Calculations on TiO2 (structure type α-PbO2) with Si-for-Ti substitution at a level of 2 Si per 8 f.u. (single SQS, relaxed to zero stress) with LDA (remark: the same calculation in r2SCAN+rVV10 missed its lab check; these methods wrongly put other TiO2 phases below rutile; the α-PbO2-type cell's phonons weren't tested) yield an energy relative to the rutile phase of -42.8 meV per formula unit.
Calculations on a C atom (bonded to O and W, and to Co of the surface) of intact adsorbed W(CO)6 on Si-terminated bare CoSi2(111) surface (outermost trilayer Si-Co-Si) (adsorbate coverage of 0.91 per nm²) with PBEsol ΔSCF on r2SCAN+rVV10 geometries (remark: its lab check passed, but had no case like this; partly dissociated, with a bond stretched by over 18%; at best metastable, as a reacted form is lower) yield a core-level C 1s binding energy (from the Fermi level, calibrated to one measured line) of 285.42 eV.
With r2SCAN+rVV10, we obtain for the etch step (*Ge)2(*GeH)GeF + H2O(g) → (*Ge)2GeF(OH) + *GeH2 (H2O breaking the Ge-Ge dimer bond) on Ge(100)-(2×1), with one H on each dimer atom (1.28 nm² cell) (remark: this method missed its lab check on barriers) an activation barrier (from the adsorbed state) of 1.06 eV, a transition-state energy (relative to the separated reactants) of 0.67 eV and a reverse barrier of 0.97 eV.
Calculations on an O atom (bonded to 2 In and 2 Zn at 1.96 to 2.20 Å) in amorphous In-Ga-Zn oxide (In:Ga:Zn = 1:1:4) (defect-free, quenched sample 4) with r2SCAN with semicore states (remark: such values missed their lab check; a learned potential made the glass; the sign means little, as η is near 1) yield a quadrupole coupling C_Q of ¹⁷O of -2.42 MHz.
Calculations on Co at the Ir(111)‖3C-SiC(111) coincidence interface, SiC being Si-terminated (0.77 nm² of interface per solute atom, surface cell ratio 4:3, relative rotation 30°, residual SiC strain 1.9% / 1.9%) with r2SCAN (remark: this method missed its lab check; an idealized interface, with no sites tried inside the SiC; the conductor would break within itself first; includes a transfer of charge that parted faces wouldn't have) yield a Rice-Wang change in the work of separation per solute atom (negative if embrittling) (solute on the SiC fracture surface) of 0.69 eV and a change in the work of separation per area (solute on the SiC fracture surface) of 0.14 J/m².
With HISS, we obtain for O at an interstitial site in amorphous In-Ga-Zn oxide (In:Ga:Zn = 3:1:1 at. ratio) (at a site where it rests at charge 0 as a peroxide ion, with O bonded to In at 2.26 Å, In at 2.29 Å, In at 2.31 Å, and O bonded to In at 2.27 Å, In at 2.28 Å, Fermi level at the conduction band minimum, against ½O2) (remark: a learned potential made the glass; not checked against measurements, and a related check on crystals missed; a single hole may be bound too weakly; one site in one model) a formation energy (charge -1) of 0.16 eV.
Calculations on As incorporated on the N sublattice (As_{N}) in cubic BN [F-43m] (1 × 10²⁰ neutral defects per cubic centimeter) with r2SCAN + T-matrix and Boltzmann transport (remark: this method missed its lab check) yield a reduction of the lattice thermal conductivity at 300 K of 59 % and an added thermal resistivity at 300 K of 1.8 m K/kW.
Calculations on a polycrystalline C54 TiSi2 interconnect line with a 1 nm nonconducting liner (trench twice as deep as wide, 295 K, diffuse walls, no grain boundaries) with r2SCAN + a Boltzmann-Landauer line model (remark: not checked against measurements; some of the line model's inputs missed their lab checks) yield a resistance per length (12 nm wide trench) of 857 Ω/μm.
With r2SCAN, we obtain for Si at the (11-24)[1-100] symmetric tilt grain boundary in hcp Ru (substituting for Ru 1.8 Å from the boundary plane, one solute atom per 0.65 nm²) (remark: this method missed its lab check) a segregation energy from a substitutional site in bulk Ru (negative if bound) of -0.10 eV.
With r2SCAN+rVV10, we obtain for CF2 adsorbed on the hydroxylated (10-10) surface of wurtzite ZnO carrying 3.0 terminal OH, 3.0 bridging OH and 3.0 H2O per nm² (non-dissociative adsorption, θ = 0.75 nm⁻²) (remark: at best metastable, as a reacted form is lower in r2SCAN+rVV10; a bond of the surface opens) a net Bader charge on the adsorbate of -0.03 e and a vacuum level shift on adsorption of 0.25 eV.
With B2GP-PLYP-D3(BJ)//ωB97X-D3(BJ), we obtain for SnCl3(OCH2CF3)(g) dissociating to SnCl3(g) and OCH2CF3(g) (remark: not checked against measurements) a bond dissociation energy at 0 K of 3.19 eV.
With RPBE//rev-vdW-DF2, we obtain for the surface reaction COH_ads → OH_ads + C_ads at the Al/Ni-terminated (110) surface of NiAl an activation barrier from the adsorbed reactant of 0.51 eV.